DFT results

At the r2SCAN on HSE06 geometries level, C on O's site next to Ta on Zr's site in monoclinic ZrO2 [P21/c] (charge 0, spin 1/2, on the O site with 4 Zr at a mean 2.21 Å, about C1 symmetry, nucleus: Zr with 6 O at 2.04 to 2.29 Å and 1 C at 2.35 Å, 2.35 Å from the atom with the most spin) (remark: hardly checked against measurements for such a metal; this charge is never the stable one; the isotropic part lacks core polarization; in a test radical the isotropic part was over 25% off the all-electron value) shows a ⁹¹Zr dipolar hyperfine term T (A∥ = a<sub>iso</sub> + 2T) of -14.4 MHz.
According to r2SCAN on HSE06 geometries, a pair made of hydrogen at an interstitial site and aluminum substituting for hafnium in HZO [Pc] (polar orthorhombic phase, Hf and Zr in alternate (001) planes, charge -1, spin 1/2, about C1 symmetry, nucleus: Zr with 7 O at 2.06 to 2.48 Å, with the most spin) (remark: hardly checked against measurements for such a metal; this charge is never the stable one; the orbital term is left out, and may be large; the isotropic part lacks core polarization; in a test radical the isotropic part was over 25% off the all-electron value) has a ⁹¹Zr dipolar hyperfine term T (A∥ = a<sub>iso</sub> + 2T) of -14.0 MHz.